Calculated properties

When the gas-phase ligand exchange HfH3(CH3O) + AlH3 → HfH4 + AlH2(CH3O) is calculated with transition-state theory with Eckart tunneling on ωB97M-V//ωB97X-D3(BJ) (remark: not checked against measurements; in ωB97M-V at 300 °C it's limited by the products' separation, so only an upper bound; overstated, as the saddle lies below the reactants; the pair may be trapped as a complex), the log10 of the reaction probability per collision (100 °C, high-pressure limit) is -12.0, the log10 of the reaction probability per collision (200 °C, high-pressure limit) is -9.5, the log10 of the reaction probability per collision (300 °C, high-pressure limit) is -7.8 and the log10 of the reaction probability per collision (400 °C, high-pressure limit) is -6.6. When the gas-phase abstraction reaction of Sn(CH3)4 with OH to give Sn(CH2)(CH3)3 and H2O is calculated with transition-state theory with Eckart tunneling on ωB97M-V//ωB97X-D3(BJ), the log10 of the reaction probability per collision (100 °C, high-pressure limit) is -2.9, the log10 of the reaction probability per collision (200 °C, high-pressure limit) is -2.9, the log10 of the reaction probability per collision (300 °C, high-pressure limit) is -2.8 and the log10 of the reaction probability per collision (400 °C, high-pressure limit) is -2.8.